Crystal & Space group & System & Functional & Remark & Result \\
\hline
Pd₁₂In₃Sn & No. 123 & mercury on the indium site (Hg_In) (site 1 of 2), 1 out of 6 & r2SCAN+SOC & - & DOS within ~0.4 eV of EF 0.701 states/eV per atom \\
Sr₂MgIr₄Sb₃ & No. 115 & neutral vacant strontium site (Va_Sr), 30 atoms/cell & r²SCAN & - & DOS within ~0.4 eV of EF 0.481 states/eV per atom \\
YIrZn & No. 157 & - & r²SCAN & - & DOS within ~0.4 eV of EF 0.447 states/eV per atom \\
MgPt₃ & No. 65 & silver on the platinum site (Ag_Pt) (next to 4 Mg and 8 Pt), 2.78% Ag substitution & GGA-PBEsol & - & DOS within ~0.4 eV of EF 0.629 states/eV per atom \\
YIrSn & No. 62 & palladium on the iridium site (Pd_Ir), 1 out of 8 & GGA-PBEsol & - & DOS within ~0.4 eV of EF 0.558 states/eV per atom \\
ScZrN & No. 156 & phosphorus on the nitrogen site (P_N), 1 out of 9 & OFR2 & - & DOS within ~0.4 eV of EF 0.739 states/eV per atom \\
ScNbRuRh & No. 216 & neutral niobium on the rhodium site (Nb_Rh), 32 atoms/cell & HSE & - & DOS within ~0.4 eV of EF 0.548 states/eV per atom \\
Mg₄In₃ & No. 176 & silicon on the indium site (Si_In), 5.56% Si substitution & r²SCAN & - & DOS within ~0.4 eV of EF 0.387 states/eV per atom \\
Hf₄IrAs & No. 124 & gallium on the arsenic site (Ga_As), 1 out of 4 & HSE & - & DOS within ~0.4 eV of EF 0.721 states/eV per atom \\
LaPd₃In₂ & No. 194 & cadmium on the indium site (Cd_In), 6.25% Cd substitution & GGA-PBEsol & - & DOS within ~0.4 eV of EF 0.521 states/eV per atom \\
Zr3Zn4Se & I4/mcm & Fe substituting for Zn, 1 in 16 & r²SCAN & - & DOS within ~0.4 eV of EF 0.473 states/eV per atom; spin polarisation in the vicinity of the Fermi level -3.30 %; largest atomic spin magnetic moment 2.680 μB \\
Mg₄Y₅Ag & No. 123 & lanthanum on the yttrium site (La_Y) (site 3 of 3), 1 out of 20 & optB88-vdW & - & DOS within ~0.4 eV of EF 1.044 states/eV per atom \\
La₄IrPdTe₂ & No. 10 & neutral vacant lanthanum site (Va_La) (next to 1 Ir, 2 Pd and 3 Te), 32 atoms/cell & r²SCAN & - & DOS within ~0.4 eV of EF 0.603 states/eV per atom \\
Sc₂IrO₆ & No. 136 & - & GGA-PBEsol & - & DOS within ~0.4 eV of EF 0.613 states/eV per atom; Hill-averaged shear modulus GH 66.34 GPa; Young's modulus (Voigt–Reuss–Hill average) 178.7 GPa; elastic constant C11 231.0 GPa; elastic constant C12 194.8 GPa; elastic constant C13 144.9 GPa \\
Ta₃W₃Mo & No. 8 & niobium on the tungsten site (Nb_W) (site 1 of 3), 1 out of 12 & SG4 & - & DOS within ~0.4 eV of EF 0.693 states/eV per atom \\
3R-NbSe₂ & - & tantalum on the niobium site (Ta_Nb), 8.33% Ta substitution & r²SCAN & doubtful: the cells may differ in a second way, such as a distortion that only some of them made, so their differences needn't come from the stated change & DOS within ~0.4 eV of EF 0.622 states/eV per atom \\
Hf2GaN & R-3m & Ta substituting for Hf, 1 in 14 & HISS & - & DOS within ~0.4 eV of EF 0.287 states/eV per atom \\
ScCo₂NiC & No. 123 & neutral vacant nickel site (Va_Ni), 30 atoms/cell & MGGAC & - & DOS within ~0.4 eV of EF 0.566 states/eV per atom \\
RuSn₂ & No. 140 & manganese on the ruthenium site (Mn_Ru), 1 out of 8 & r2SCAN+rVV10 & - & DOS within ~0.4 eV of EF 0.535 states/eV per atom; spin polarisation in the vicinity of the Fermi level -10.57 %; net spin magnetic moment per cell 4.51 μB; largest atomic spin magnetic moment 3.931 μB \\
BaCuSi & P213 & - & GGA-PBEsol & - & DOS within ~0.4 eV of EF 0.559 states/eV per atom \\
fluorite-type PtAl2 & Fm-3m & Cu substituting for Al, 1 in 16 & HSE & - & DOS within ~0.4 eV of EF 0.342 states/eV per atom \\
Sc₂C & No. 164 & iron on the scandium site (Fe_Sc), 1 out of 18 & HSE & doubtful: the cells may be in different spin or electronic states, so their differences needn't come from the stated change & DOS within ~0.4 eV of EF 0.386 states/eV per atom \\
HfMnIr₂ & No. 47 & neutral vacant iridium site (Va_Ir) (site 1 of 2), 32 atoms/cell & r²SCAN & - & DOS within ~0.4 eV of EF 0.332 states/eV per atom; spin polarisation in the vicinity of the Fermi level -5.37 %; net spin magnetic moment per cell 0.744 μB; largest atomic spin magnetic moment 3.975 μB \\
NiPtTe₁₀ & No. 12 & - & GGA-PBEsol & - & DOS within ~0.4 eV of EF 0.435 states/eV per atom; Hill-averaged shear modulus GH 22.57 GPa; Young's modulus (Voigt–Reuss–Hill average) 57.66 GPa; largest normal-mode wavenumber at the simulation cell's Brillouin-zone center 223.3 1/cm; PtTe₅–NiTe₅ mixing energy (P2/m endmembers as reference) 2.651 meV/atom; ν (Hill average) 0.277 \\